Computed values

hybrid DFT (HSE06) gives LuY$_{3}$Ag$_{2}$ in P4/mmm a D(E) averaged from about 0.2 eV below to about 0.2 eV above E$_{F}$ of 0.837 states/eV per atom.
DFT (PBEsol) gives BaZnInGa$_{2}$ in Imm2 a D(E) averaged from about 0.2 eV below to about 0.2 eV above E$_{F}$ of 0.363 states/eV per atom, a Hill shear modulus of 30.85 GPa, a VRH Young's modulus of 77.11 GPa, a Drude plasma energy ħω_p averaged over directions of 5.225 eV, a direction-averaged ρλ of 15.26 10⁻¹⁶ Ω m² and a VRH Poisson's ratio of 0.249.
DFT (r2SCAN) predicts that KCoTe2 in R3m (on the lattice of KCoSe2) has a D(E) averaged from about 0.2 eV below to about 0.2 eV above E$_{F}$ of 0.256 states/eV per atom and a mean carrier speed at the Fermi energy of 2.198 10⁵ m/s.
DFT (r2SCAN) gives Ti$_{4}$Ta$_{4}$CrMo in P$\bar{1}$ a D(E) averaged from about 0.2 eV below to about 0.2 eV above E$_{F}$ of 1.164 states/eV per atom.
hybrid DFT (HSE06) gives Lu$_{2}$AsTe in R$\bar{3}$m a D(E) averaged from about 0.2 eV below to about 0.2 eV above E$_{F}$ of 0.305 states/eV per atom and a mean carrier speed at the Fermi energy of 7.363 10⁵ m/s.
r2SCAN+rVV10 gives NbMoSeTe$_{3}$ in P3m1 (-1.5% biaxial strain in the (0001) plane) (remark: doubtful: two programs disagree under rVV10) a D(E) averaged from about 0.2 eV below to about 0.2 eV above E$_{F}$ of 0.263 states/eV per atom.
DFT (PBEsol) gives CoB in Pnma (+3% shear strain between [001] and [010]) a D(E) averaged from about 0.2 eV below to about 0.2 eV above E$_{F}$ of 0.200 states/eV per atom, a ΔE vs. the undeformed cell of 4.682 meV atom⁻¹ and a shear stress of 6.609 GPa.
DFT (r2SCAN) gives Hf$_{2}$ZrPb$_{3}$ in Cmmm a D(E) averaged from about 0.2 eV below to about 0.2 eV above E$_{F}$ of 0.367 states/eV per atom.
MS-B86bl gives MgTaAu$_{2}$ in Pmmm (on the lattice of MgTaIr2) a D(E) averaged from about 0.2 eV below to about 0.2 eV above E$_{F}$ of 0.590 states/eV per atom and a mean carrier speed at the Fermi energy of 5.193 10⁵ m/s.
DFT (LDA) gives TiAu$_{2}$In in Fm$\bar{3}$m (remark: doubtful: the average over energy may be far from the value at the Fermi level itself, and can even change the other way) a D(E) averaged from about 0.2 eV below to about 0.2 eV above E$_{F}$ of 0.595 states/eV per atom.
PBEsol+SOC predicts that Fe$_{3}$GeAl$_{2}$ in P4/mmm has a D(E) averaged from about 0.2 eV below to about 0.2 eV above E$_{F}$ of 0.928 states/eV per atom, a highest spin magnetic moment among all atomic sites of 0.617 μB and a maximum absolute site-resolved orbital moment m$_{orb}$ of 0.034 μB.
DFT (r2SCAN) gives TiCuRhGa in I$\bar{4}$m2 (on the lattice of TiIrRhGa) a D(E) averaged from about 0.2 eV below to about 0.2 eV above E$_{F}$ of 0.883 states/eV per atom, a mean carrier speed at the Fermi energy of 1.996 10⁵ m/s, a Drude plasma energy ħω_p averaged over directions of 2.868 eV, a basal-plane Drude plasma energy ħω_p of 2.938 eV, an intraband plasma frequency ω$_{p}$ (E ∥ c) of 2.722 eV and a direction-averaged ρλ of 14.56 10⁻¹⁶ Ω m².
BEEF-vdW predicts that Mg$_{2}$Pd in I4/mcm (remark: doubtful) has a D(E) averaged from about 0.2 eV below to about 0.2 eV above E$_{F}$ of 0.281 states/eV per atom.
DFT (PBEsol) gives Ti$_{2}$TaWN$_{4}$ in I4/mmm a D(E) averaged from about 0.2 eV below to about 0.2 eV above E$_{F}$ of 0.466 states/eV per atom, a Hill shear modulus of 160.0 GPa, a VRH Young's modulus of 415.0 GPa, a c$_{11}$ of 737.1 GPa, a c$_{12}$ of 137.0 GPa and a c$_{13}$ of 137.4 GPa.
DFT (PBEsol) predicts that Ta$_{3}$Mo$_{2}$ in I4/mmm has a D(E) averaged from about 0.2 eV below to about 0.2 eV above E$_{F}$ of 0.877 states/eV per atom, a Drude plasma energy ħω_p averaged over directions of 7.267 eV, a basal-plane Drude plasma energy ħω_p of 7.673 eV, an intraband plasma frequency ω$_{p}$ (E ∥ c) of 6.380 eV, a direction-averaged ρλ of 6.675 10⁻¹⁶ Ω m² and a ρλ figure of merit for basal-plane transport of 5.888 10⁻¹⁶ Ω m².
DFT (PBEsol) gives TiPd$_{2}$Zn in I4/mmm a D(E) averaged from about 0.2 eV below to about 0.2 eV above E$_{F}$ of 0.685 states/eV per atom, a mean carrier speed at the Fermi energy of 1.766 10⁵ m/s, a Hill shear modulus of 65.10 GPa, a VRH Young's modulus of 174.2 GPa, a c$_{11}$ of 217.2 GPa and a c$_{12}$ of 168.8 GPa.
MGGAC predicts that HfCuSi$_{2}$ in P4/nmm (+1.2% biaxial strain in the (001) plane) has a D(E) averaged from about 0.2 eV below to about 0.2 eV above E$_{F}$ of 0.392 states/eV per atom.
BLYP gives NiPt$_{3}$ in Pmmm a D(E) averaged from about 0.2 eV below to about 0.2 eV above E$_{F}$ of 1.770 states/eV per atom, a mean carrier speed at the Fermi energy of 2.712 10⁵ m/s, a DOS spin polarization near E$_{F}$ of -24.72 % and a highest spin magnetic moment among all atomic sites of 0.623 μB.
r2SCAN+SOC gives YPt$_{5}$Te in P4/mmm a D(E) averaged from about 0.2 eV below to about 0.2 eV above E$_{F}$ of 0.444 states/eV per atom.
revTPSS predicts that Hf$_{2}$Al in I4/mmm has a D(E) averaged from about 0.2 eV below to about 0.2 eV above E$_{F}$ of 0.434 states/eV per atom and a mean carrier speed at the Fermi energy of 5.366 10⁵ m/s.
r2SCAN+SOC predicts that Cd$_{2}$SnSiAs$_{4}$ in I$\bar{4}$2m (+3.6% uniaxial strain along [100], other dimensions held) has a D(E) averaged from about 0.2 eV below to about 0.2 eV above E$_{F}$ of 0.065 states/eV per atom.
DFT (LDA) predicts that TiZn2Sb in P4/mmm has a D(E) averaged from about 0.2 eV below to about 0.2 eV above E$_{F}$ of 0.697 states/eV per atom.
DFT (LDA) predicts that NbMo$_{2}$Se$_{2}$Te$_{4}$ in P$\bar{6}$m2 has a D(E) averaged from about 0.2 eV below to about 0.2 eV above E$_{F}$ of 0.482 states/eV per atom.
optB88-vdW gives ScZrTi$_{2}$P$_{2}$ in I4mm a D(E) averaged from about 0.2 eV below to about 0.2 eV above E$_{F}$ of 0.740 states/eV per atom.